When N on the O site in orthorhombic BWO (Aea2) is calculated with the study of a defect (r2SCAN, along one configuration coordinate), the defect's Huang-Rhys factor is 20.3 and the room-temperature width of the acceptor's emission band is 0.53 eV.
When the (0001) surface plane of rhombohedral Au4Ti11N8 (gold titanium nitride) (R-3m) is calculated with DFT (r2SCAN), the work function is 4.23 eV.
When the (0001) surface of CsY2ThAs2Te2 (R-3m) is calculated with DFT (r2SCAN), the work function is 1.21 eV.
When a neutral O vacancy in orthorhombic Pb3Ru3O10 (lead ruthenium oxide) (Imm2) (O-rich conditions) is calculated with DFT (r2SCAN), the formation energy is 0.41 eV.
We ran DFT (r2SCAN) on orthorhombic silver(I) sulfate and found that its magnetic moment is 0.00 μB/atom.
We ran r2SCAN+rVV10 on monoclinic ordered ZnGa2Se2.5S1.5 (P2_1) and found that its bulk modulus is 52 GPa.
When the (11-20) surface of HfZn (R-3m) is calculated with DFT (r2SCAN), the surface energy is 1.90 J/m2.
When triclinic Ag6As6GdNaO24Sr4 (P1) is calculated with DFT (r2SCAN), the volume is 14.7 Å³/atom.
When rhombohedral intermetallic Rh15Pt9Sn4 (R-3m) is calculated with DFT (r2SCAN), the magnetic moment is 0.00 μB/atom.
We ran rev-vdW-DF2 on SbI3Br2Cl6 (P-1) and found that its formation energy is -0.46 eV/atom.
When orthorhombic intermetallic Ta5CuAu4(001) (Cmmm) is calculated with DFT (PBEsol), the surface energy is 1.92 J/m2.
When hexagonal CNb3Si3W2(10-10) (P6_3/mcm) (sites: 2) is calculated with RPA, on RPBE's structures, the adsorption energy of CO in the RPA is -1.32 eV.